Calculated properties

## HfSi2 on Si(110), with C segregation
r²SCAN with HSE06 band edges results
remark: this method failed its lab check
Ec − EF at the interface: 0.55 eV
EF − Ev at the interface: 0.57 eV

## MgAl2O4(100) (Fd-3m) on a SrTiN2(001) (P4/nmm) substrate
r²SCAN+rVV10 with HSE06 band edges results
hole barrier from MgAl2O4 into SrTiN2: -3.22 eV
electron barrier from SrTiN2 into MgAl2O4: 2.13 eV

## crystalline TiC/HfO2 stack, with 7 O/nm² at the interface
r²SCAN results
remark: a learned potential made the glass
separated-electrode WF: 5.330 eV

## P63cm YInO3(10-10) on C2/c Lu2SiO5(10-1)
r²SCAN+rVV10 with HSE06 band edges results
hole barrier from YInO3 into Lu2SiO5: 0.24 eV
electron barrier from Lu2SiO5 into YInO3: -2.70 eV

## N in place of Ge or Si at the interface of SiO2 on Si0.75Ge0.25(001), 1.66×10¹⁴ per cm²
HSE results
remark: another sort of site lies lower; energies inside the oxide are probably several eV too high; a lone dopant may differ; an idealized interface; this method failed its lab check
relative energy (Ge site in bulk-like Si0.75Ge0.25 vs. main interface site): 1.34 eV
energy at the Si site in the second atomic layer of Si0.75Ge0.25 relative to the main interface site: 0.00 eV
substitutional site energy on the O site at the interface, relative to the main interface site: -0.51 eV
relative energy (Si site in bulk-like SiO2 vs. main interface site): 11.74 eV

## BiFeO3(11-20) (R3c) on a LiZnP(110) (F-43m) substrate
r²SCAN+rVV10 with HSE06 band edges results
hole barrier from BiFeO3 into LiZnP: -2.17 eV
electron barrier from LiZnP into BiFeO3: -0.65 eV

## V3Pd on H-terminated diamond(110)
r²SCAN with HSE06 band edges results
remark: this method failed its lab check
Ec − EF at the interface: 4.81 eV
EF − Ev at the interface: 0.48 eV

## LaAlO3(10-14) (R-3c) on a Sb2S3(100) (Pnma) substrate
r²SCAN+rVV10 with HSE06 band edges results
hole barrier from LaAlO3 into Sb2S3: -1.95 eV
electron barrier from Sb2S3 into LaAlO3: 1.51 eV

## Pm-3m LaPd3(100) on R-3m Cs2O(0001)
r²SCAN+rVV10 results
d_min (film–substrate): 3.13 Å
interface dipole potential: 3.18 eV

## CdS/ZnSe0.8125Te0.1875 on Cd0.375Mg0.625S(001)
HSE06 + spin-orbit coupling results
electron barrier from CdS into ZnSe0.8125Te0.1875: 0.806 eV
hole barrier from CdS into ZnSe0.8125Te0.1875: -0.859 eV
calculated energy gap of CdS: 2.072 eV
calculated energy gap of ZnSe0.8125Te0.1875: 2.019 eV

## As in place of Si at the interface of Sc3Si5(11-20) on Si(001), 1.12×10¹⁴ per cm²
r²SCAN results
remark: an idealized interface; this method failed its lab check
relative energy E_rel on an interior Si lattice site (main interface site taken as zero): 1.21 eV
energy at the substitutional site in the seventh Si atomic layer relative to the main interface site: 1.20 eV
energy difference ΔE (substitutional site in the 3rd Si atomic plane minus main interfacial site): 0.89 eV
energy change on moving the impurity from the main interface site to a substitutional site in the first silicon atomic layer: 0.21 eV
E(Si site, 1st atomic layer of Sc3Si5) − E(main interface site): 0.10 eV
relative energy (substituting for Si in atomic layer 3 of Sc3Si5, vs. main interface site): 0.00 eV

## HfNi2Si2 on SiGe(001)
r²SCAN results
interface energy per unit area: 1.24 J m⁻²

## CsH(100) (Fm-3m)/CsO(010) (Immm) interface
r²SCAN+rVV10 results
W_sep: 0.38 J m⁻²
d_min (film–substrate): 2.70 Å
interface dipole potential: -0.53 eV

## Ag3Sn(100) (Pmmn)/LiO(0001) (P63/mmc) interface
r²SCAN+rVV10 results
d_min (film–substrate): 2.79 Å
interface dipole potential: 1.52 eV

## Si0.9Ga0.1O1.42N0.35 on 4H-SiC
r²SCAN with hybrid band edges results
remark: a learned potential made the glass; this method failed a lab check: barrier for electrons
electron injection barrier: 2.597 eV

## TaSi2(10-11) (P6422)/Ti4O5(100) (I4/m) interface
r²SCAN+rVV10 results
W_sep: 2.53 J m⁻²
d_min (film–substrate): 1.85 Å
work function of TaSi2 minus that of Ti4O5: 1.78 eV

## P-6m2 WC(10-11) on P63/mmc PtSb(10-10)
r²SCAN+rVV10 results
W_sep: 2.15 J m⁻²
d_min (film–substrate): 2.26 Å
work function of WC minus that of PtSb: -0.41 eV

## amorphous SiO2 on diamond(001)
r²SCAN with HSE06 band edges results
remark: a learned potential made the glass; this method missed its lab check
hole injection barrier: 1.41 eV
Ec(SiO2) − Ev(diamond): 5.15 eV

## RuO2(110) (P42/mnm)/La2SiO5(010) (P21/c) interface
r²SCAN+rVV10 results
remark: this method failed a lab check: work of separation
W_sep: 0.94 J m⁻²

## Rh on CdS(10-10)
r²SCAN results
interface energy per unit area: 1.03 J m⁻²

## ML PdSe2/Ti(10-11) interface
r²SCAN+rVV10 with HSE06 band edges results
remark: the sheet didn't stay whole; this method failed a lab check: a barrier's change between two contacts, against spectra
Ec − EF at the interface: 1.164 eV
EF − Ev at the interface: 1.081 eV

## Hf2Ga3 on GaN(000-1)
r²SCAN with HSE06 band edges results
remark: this method failed its lab check
Ec − EF at the interface: 0.95 eV
EF − Ev at the interface: 2.20 eV

## Ta3Y/HfO2 stack
r²SCAN with HSE06 band edges results
remark: a learned potential made the glass; doubtful
EF − Ev at the interface: 4.50 eV

## YScO3(110) (Pnma)/ScAl3N4(010) (Cm) [wurtzite (11-20)] interface
r²SCAN+rVV10 results
W_sep: 2.50 J m⁻²
d_min (film–substrate): 1.77 Å
interface dipole potential: -0.80 eV